Computed values

compound & symmetry & method & degree of transport spin polarisation [%] \\
\hline
SrLa2Ru & R3m & r2SCAN & 15 \\